Q: What does optB88-vdW on rev-vdW-DF2 geometries give for an ordered monolayer of the carboxylic acid C9H18O2 (R-COOH → RCOO* + H*, R = octyl, H* on a surface anion) on bare β-Ga2O3(010) (remark: this kind of calculation missed its lab check)?
A: The grafting density giving the lowest per-molecule energy (of 1.46, 2.91 and 4.37) is 1.46 molecules/nm².

Q: What does rev-vdW-DF2 give for an ordered monolayer of the sulfonic acid C6H6O3S (R-SO3H → RSO3* + H*, R = phenyl, H* on a surface anion) on bare tetragonal SrTiO3(001), SrO-ended (remark: this kind of calculation missed its lab check; at one density or more, includes a rearrangement of the surface)?
A: The grafting density giving the lowest per-molecule energy (of 2.2, 3.3 and 4.95) is 2.20 molecules/nm².

Task: estimate the r2SCAN+rVV10 on rev-vdW-DF2 geometries result for an ordered monolayer of the carboxylic acid C7H5F9O2 (R-COOH → RCOO* + ½ H2, R = 1H,1H,2H,2H-perfluorohexyl) on bare Ag(111) surface (remark: this kind of calculation missed its lab check).
Answer: grafting density giving the lowest per-molecule energy (of 2.32, 2.78 and 3.47) 2.32 molecules/nm²

Q: What does rev-vdW-DF2 give for an ordered monolayer of the thiol C12H26S (R-SH → RS* + ½ H2, R = dodecyl) on bare CoSi2(111), ending in a Si-Co-Si trilayer (remark: this kind of calculation missed its lab check)?
A: The grafting density giving the lowest per-molecule energy (of 3.28, 4.1 and 5.47) is 3.28 molecules/nm².

Q: What does BEEF-vdW on rev-vdW-DF2 geometries give for an ordered monolayer of the carboxylic acid C12H22O2 (R-COOH → RCOO* + ½ H2, R = undec-10-enyl) on bare (110) surface of NiAl (remark: this kind of calculation missed its lab check)?
A: The surface coverage giving the lowest energy per molecule, out of 3.46 and 4.33 is 4.33 molecules/nm².

Task: estimate the rev-vdW-DF2 result for an ordered monolayer of the sulfonic acid C12H26O3S (R-SO3H → RSO3* + H*, R = dodecyl, H* on a surface anion) on bare rutile SnO2(110) (remark: this kind of calculation missed its lab check; sensitive to the slab's thickness; at one density or more, not every molecule is bonded to the surface).
Answer: grafting density giving the lowest per-molecule energy (of 2.33, 3.11 and 4.66) 2.33 molecules/nm²

Task: estimate the BEEF-vdW on rev-vdW-DF2 geometries result for an ordered monolayer of the carboxylic acid C8H8O2 (R-COOH → RCOO* + ½ H2, R = benzyl) on bare Pt(111) surface (remark: this kind of calculation missed its lab check).
Answer: grafting density giving the lowest per-molecule energy (of 3.75, 4.28 and 5) 3.75 molecules/nm²

Q: What does optB88-vdW on rev-vdW-DF2 geometries give for an ordered monolayer of the alcohol C12H26O (R-OH → RO* + H*, R = dodecyl, H* on a surface anion) on bare wurtzite ZnO(10-10) (remark: this kind of calculation missed its lab check; at one density or more, protons moved, so the layer isn't quite the equation's product)?
A: The grafting density giving the lowest per-molecule energy (of 2.98, 3.98 and 4.47) is 3.98 molecules/nm².

Task: estimate the r2SCAN+rVV10 on rev-vdW-DF2 geometries result for an ordered monolayer of the phosphonic acid C7H9O3P (R-PO(OH)2 → RPO3H* + ½ H2, R = benzyl) on bare Ta(110) surface (remark: this kind of calculation missed its lab check).
Answer: grafting density giving the lowest per-molecule energy (of 3.72, 4.35 and 5.21) 3.72 molecules/nm²

Task: estimate the r2SCAN+rVV10 on rev-vdW-DF2 geometries result for an ordered monolayer of the alkyne C20H38 (R-C≡CH → RCC* + ½ H2, R = octadecyl) on bare Al(111) surface (remark: this kind of calculation missed its lab check).
Answer: grafting density giving the lowest per-molecule energy (of 3.63, 4.15 and 4.84) 4.15 molecules/nm²

Task: estimate the BEEF-vdW on rev-vdW-DF2 geometries result for an ordered monolayer of the aminosilane C14H16F17NSi (O-H* + R-SiMe2(NMe2) → O-SiMe2R* + HNMe2, R = 1H,1H,2H,2H-perfluorodecyl) on hydroxylated α-Al2O3(1-102), with 4.1 terminal OH and 4.1 bridging OH per nm² (remark: this kind of calculation missed its lab check).
Answer: surface coverage giving the lowest energy per molecule, out of 2.05 and 2.74 2.05 molecules/nm²

Task: estimate the BEEF-vdW on rev-vdW-DF2 geometries result for an ordered monolayer of the alcohol C18H38O (R-OH → RO* + H*, R = octadecyl, H* on a surface anion) on (001) face of bare monoclinic ZrO2 (remark: this kind of calculation missed its lab check).
Answer: surface coverage giving the lowest energy per molecule, out of 2.48 and 3.73 2.48 molecules/nm²

Q: What does optB88-vdW on rev-vdW-DF2 geometries give for an ordered monolayer of the carboxylic acid C5H10O2 (R-COOH → RCOO* + ½ H2, R = butyl) on bare Ti(0001) surface (remark: this kind of calculation missed its lab check; r2SCAN+rVV10's magnetism here may be an artefact; at one density or more, a carboxylate has bent over, and binds through its carbon too; at one density or more, without spin, though the layer may be magnetic)?
A: The grafting density giving the lowest per-molecule energy (of 3.85, 4.49 and 5.39) is 3.85 molecules/nm².

Task: estimate the r2SCAN+rVV10 on rev-vdW-DF2 geometries result for an ordered monolayer of the carboxylic acid C11H5F17O2 (R-COOH → RCOO* + ½ H2, R = 1H,1H,2H,2H-perfluorodecyl) on bare Au(111) surface (remark: this kind of calculation missed its lab check; without the herringbone reconstruction).
Answer: grafting density giving the lowest per-molecule energy (of 2.29, 2.75 and 3.43) 3.43 molecules/nm²

Q: What does r2SCAN+rVV10 on rev-vdW-DF2 geometries give for an ordered monolayer of the alcohol C10H5F17O (R-OH → RO* + ½ H2, R = 1H,1H,2H,2H-perfluorodecyl) on bare Ni(111) surface (remark: this kind of calculation missed its lab check)?
A: The grafting density giving the lowest per-molecule energy (of 2.4, 2.75 and 3.21) is 3.21 molecules/nm².

Task: estimate the r2SCAN+rVV10 on rev-vdW-DF2 geometries result for an ordered monolayer of the aminosilane C14H16F17NSi (O-H* + R-SiMe2(NMe2) → O-SiMe2R* + HNMe2, R = 1H,1H,2H,2H-perfluorodecyl) on 4H-SiC(0001), with one OH on each top Si atom (remark: this kind of calculation missed its lab check; on the hexagonally stacked one of this polytype's two terraces; at one density or more, the reference surface relaxed to a lower form).
Answer: grafting density giving the lowest per-molecule energy (of 2.04, 2.44 and 3.05) 2.04 molecules/nm²